| formula | symmetry | case | theory | calculated bandgap energy [eV] | lab value |
|---|---|---|---|---|---|
| rhombohedral ordered ZnS₀.₈Se₀.₂ | R3m | +0.5% strain applied along the [1-100] axis | PBEsol | 1.5 | - |
| rock-salt YN | Fm-3m | - | HSE03 | 0.9 | band gap = 1.5 eV |